TaPtSi (P-62m) was studied in r2SCAN meta-GGA, where its real part of the dielectric function at 633 nm equals 4.9 and its imaginary part of the relative permittivity at 633 nm equals 16.
Within r2SCAN+rVV10, double perovskite Cs2KScCl6 is found to have a 5p orbital population per Cs atom (occupied states) of 6.0, a Cs 5p-band center vs. VBM (occupied states) of -6.00 eV, a 3p orbital population per K atom (occupied states) of 6.0, a K 3p-band center vs. VBM (occupied states) of -10.88 eV, a 3d orbital population per Sc atom (occupied states) of 1.5 and a 3p orbital population per Cl atom (occupied states) of 5.6.